crystal, system, functional, H-H distance (bond that the reaction breaks) [Å], H-H Mayer bond order (bond that the reaction breaks), Ru-H distance (bond that the reaction forms) [Å]
intermediate of the gas-phase oxidative addition Ru(acac)2(CO) + H2 → RuH2(acac)2(CO), "singlet, with both the old and the new bonds; acac: acetylacetonate", ωB97X-D3(BJ), 0.85, 0.65, 1.72